First-principles data

Within transition-state theory on RPBE with r²SCAN+rVV10's prefactor, a single Cu adatom at a close-packed step, with Si in every second site of its edge, of Cu(100) (remark: the same calculation in r2SCAN+rVV10 missed its lab check on barriers; the added element's arrangement is assumed) is found to have a rate per path of hopping on the terrace (25 °C) of 6000 s⁻¹, a rate per path of hopping on the terrace (100 °C) of 350000 s⁻¹, a rate per path of hopping on the terrace (250 °C) of 3.6e+07 s⁻¹ and a rate per path of hopping on the terrace (400 °C) of 4.7e+08 s⁻¹. a single Rh adatom at an A-type step on Rh(111) with 50% Bi in the edge row, at every other site was studied in transition-state theory on RPBE with PBEsol's prefactor (remark: the same calculation in r2SCAN+rVV10 missed its lab check on barriers; the adatom is metastable, as it's lower once it enters or rearranges the surface; the added element's arrangement is assumed), where its rate per path of hopping on the terrace (25 °C) equals 1.8e+10 s⁻¹ and its rate per path of hopping on the terrace (100 °C) equals 4.5e+10 s⁻¹.